Task: estimate the GGA-PBEsol result for InAlN2 (Cm).
Answer: atomic volume 13 Å3/atom

Task: estimate the PET-OMat-S+D3(BJ) (machine-learned potential) result for MgZnSe2 (P3m1) (+0.75% uniaxial strain along [11-20]).
Answer: atomic volume 24 Å3/atom